DFT results

Ti2CrIr2CuGa2 [Fmm2, orthorhombic] by MACE-MPA-0 (machine-learned potential) -> atomic volume 14.1 Å³/atom
CIN [R3m], at 2 GPa by DD-RSH-CAM -> calculated smallest valence-to-conduction band gap at the same k-point 6.909 eV